Calculated properties

BiGaTeO₆ in P312
functional: SevenNet-l3i5 (machine-learned potential)
heat of formation: -1.36 eV per atom

Li₄ScIn₃Te₈ in C2/m
functional: PET-OMAD-S (machine-learned potential)
bulk modulus B0: 39 GPa

Hf4O in R-3, neutral Hf vacancy (14-fold site), 30-atom cell, O-rich
functional: PBEsol
remark: doubtful
energy of formation: 1.47 eV

Ta₂Nb₄MoC₇ in R3̄m, Sn(Ta) center, 25% Sn doping
functional: r2SCAN+D3(BJ)
mean density of states in a window of roughly ±0.4 eV centred on EF: 0.338 states/eV per atom

Sn₃Ge₂S₂Se₈ in P3̄m1, P(S) center, substitution level 1/6
functional: HSE03
mean density of states in a window of roughly ±0.4 eV centred on EF: 0.263 states/eV per atom

BaMgAl₂Si in Imm2
functional: r2SCAN
mean atomic volume: 23.7 Å^3/atom

Pd6ZnSi in I4/mmm, (100) surface, 8.1 Å film
functional: HSE06
remark: doubtful: it includes the strain energy of another functional's geometry
surface energy: 1.27 J/m^2

W₄Mo in I4/m, vanadium-on-Mo substitution, substitution level 1/5
functional: r2SCAN
substitution energy: -0.49 eV